First-principles data

IrO(chd) adsorbed on Ir(100), chd: 1,3-cyclohexadiene by rev-vdW-DF2 => q_Bader(ads) -0.35 e, ΔWF on adsorption, 1.19 nm² per adsorbate -0.98 eV, maximum harmonic vibrational wavenumber of the adsorbate 3034 cm⁻¹
CH3CHOH adsorbed on Mo(110) precovered with 3.6 PF3 per nm², 1.12 nm² cell by rev-vdW-DF2 => q_Bader(ads) -0.34 e, work function shift upon adsorption -0.36 eV, maximum harmonic vibrational wavenumber of the adsorbate 3492 cm⁻¹